{"compound": "PdV₄Si₅", "space_group": "P4/mmm", "method": "MS-B86bl", "density of states N(E) averaged over approximately EF ± 0.2 eV [states/eV per atom]": 0.879}
{"compound": "In₂La", "space_group": "Fd3̄m", "method": "DFT-r2SCAN", "density of states N(E) averaged over approximately EF ± 0.2 eV [states/eV per atom]": 0.568, "direction-averaged ωp [eV]": 3.105, "orientation-averaged ρλ product [10⁻¹⁶ Ω m²]": 22.48}
{"compound": "Au₂PtTi", "space_group": "P4/mmm", "method": "DFT-PBEsol", "remark": "doubtful: two programs disagree under PBEsol", "density of states N(E) averaged over approximately EF ± 0.2 eV [states/eV per atom]": 1.307, "highest spin moment of any atom [Bohr magnetons]": 0.972, "intraband plasma frequency ωp (E ∥ ab) [eV]": 4.049, "unscreened plasma frequency along c [eV]": 3.121, "orientation-averaged ρλ product [10⁻¹⁶ Ω m²]": 11.24, "resistivity–mean free path product in the basal plane [10⁻¹⁶ Ω m²]": 10.19}
{"compound": "SrCo2Ga2", "space_group": "I4/mmm", "method": "r²SCAN-L", "density of states N(E) averaged over approximately EF ± 0.2 eV [states/eV per atom]": 0.378}
{"compound": "W₂Nb₂CN₃", "space_group": "Pmm2", "system": "in the unit cell of V₂W₂CN₃", "method": "rVV10", "density of states N(E) averaged over approximately EF ± 0.2 eV [states/eV per atom]": 0.267}
{"compound": "CuPt₂Nb", "space_group": "Pmmm", "system": "in the unit cell of WPt₂Cu", "method": "DFT-PBEsol", "density of states N(E) averaged over approximately EF ± 0.2 eV [states/eV per atom]": 0.524, "average Fermi velocity [10⁵ m/s]": 5.771}
{"compound": "NbFeF₆", "space_group": "Fm3̄m", "system": "(001)-plane biaxial strain: +1%", "method": "MVS", "density of states N(E) averaged over approximately EF ± 0.2 eV [states/eV per atom]": 0.610, "spin polarisation of the electronic states near the Fermi level [%]": -100, "highest spin moment of any atom [Bohr magnetons]": 3.796}
{"compound": "ZnCdZrSc", "space_group": "P4mm", "method": "PBEsol+SOC", "density of states N(E) averaged over approximately EF ± 0.2 eV [states/eV per atom]": 0.896}
{"compound": "W3N2", "space_group": "R-3m", "method": "DFT-r2SCAN", "density of states N(E) averaged over approximately EF ± 0.2 eV [states/eV per atom]": 0.464}
{"compound": "Y₅SbP₄", "space_group": "Immm", "system": "under +2.25% shear between [010] and [001]", "method": "DFT-PBEsol", "density of states N(E) averaged over approximately EF ± 0.2 eV [states/eV per atom]": 0.143, "strain energy per atom [meV per atom]": 1.351, "shear stress component [GPa]": 0.826}
{"compound": "Mo3Cr", "space_group": "Immm", "method": "DFT-PBEsol", "density of states N(E) averaged over approximately EF ± 0.2 eV [states/eV per atom]": 0.687, "average Fermi velocity [10⁵ m/s]": 5.951}
{"compound": "Cd₃Mg₂Ca", "space_group": "P4/mmm", "method": "optPBE-vdW", "density of states N(E) averaged over approximately EF ± 0.2 eV [states/eV per atom]": 0.370}
{"compound": "CuScMg₂", "space_group": "P4mm", "method": "SCAN+rVV10", "density of states N(E) averaged over approximately EF ± 0.2 eV [states/eV per atom]": 0.512}
{"compound": "TaWSi₂", "space_group": "P6̄m2", "method": "DFT-HSE06", "density of states N(E) averaged over approximately EF ± 0.2 eV [states/eV per atom]": 0.421, "average Fermi velocity [10⁵ m/s]": 5.531}
{"compound": "CoPtW2P4", "space_group": "P-3m1", "system": "on the lattice of CoNiW2P4", "method": "HISS+SOC", "density of states N(E) averaged over approximately EF ± 0.2 eV [states/eV per atom]": 0.198}
{"compound": "TiTaC", "space_group": "Pmmn", "system": "in the unit cell of ZrTiC", "method": "DFT-HSE06", "density of states N(E) averaged over approximately EF ± 0.2 eV [states/eV per atom]": 0.471}
{"compound": "GaCuNi₂", "space_group": "P4/mmm", "system": "under +6.75% shear between [110] and [001]", "method": "r²SCAN+SOC", "density of states N(E) averaged over approximately EF ± 0.2 eV [states/eV per atom]": 0.326, "strain energy per atom [meV per atom]": 20.53, "shear stress component [GPa]": 8.534}
{"compound": "Al₃RuHf₂", "space_group": "R3̄m", "method": "LAK", "density of states N(E) averaged over approximately EF ± 0.2 eV [states/eV per atom]": 0.703}
{"compound": "TiGe", "space_group": "P63/mmc", "method": "HISS+SOC", "density of states N(E) averaged over approximately EF ± 0.2 eV [states/eV per atom]": 0.135}
{"compound": "Ir₂CaGe₂", "space_group": "I4/mmm", "method": "DFT-HSE06", "density of states N(E) averaged over approximately EF ± 0.2 eV [states/eV per atom]": 0.213}
{"compound": "Ni₂CaSi", "space_group": "Pmmn", "method": "DFT-PBEsol", "density of states N(E) averaged over approximately EF ± 0.2 eV [states/eV per atom]": 0.449, "G_Hill [GPa]": 35.44, "polycrystalline Young's modulus (Hill) [GPa]": 92.57, "ν (Hill average)": 0.306, "longitudinal sound velocity vl (polycrystalline) [km/s]": 5.216, "S-wave velocity of the polycrystalline material [km/s]": 2.757}
{"compound": "AuV₃", "space_group": "Cmmm", "method": "DFT (LDA)", "density of states N(E) averaged over approximately EF ± 0.2 eV [states/eV per atom]": 1.135, "average Fermi velocity [10⁵ m/s]": 2.572}
{"compound": "NiRh₂YB", "space_group": "P4/mmm", "method": "DFT (LDA)", "density of states N(E) averaged over approximately EF ± 0.2 eV [states/eV per atom]": 0.069}
{"compound": "GaCoGe", "space_group": "F4̄3m", "method": "rSCAN", "density of states N(E) averaged over approximately EF ± 0.2 eV [states/eV per atom]": 0.614, "average Fermi velocity [10⁵ m/s]": 6.206}